{"compound": "GaMe3 adsorbed on bare GaP(110)", "system": "coverage 0.80 per nm², reacted: split into GaC2H6 (on P) and CH3 (on Ga), 1 Ga-C bond opened", "method": "RPBE-D3//r2SCAN+rVV10", "remark": "the same calculation in r2SCAN+rVV10 missed its lab check; other products may be lower", "reactive adsorption energy E_ads vs. gas-phase adsorbate (more negative = stronger binding) [eV]": -1.32}